DFT results

- Mn<sub>2</sub>Hf<sub>2</sub>Ta<sub>3</sub>O<sub>13</sub> [C2/m]: PBE density 7.41 g/cm³, cohesive energy 6.94 eV/atom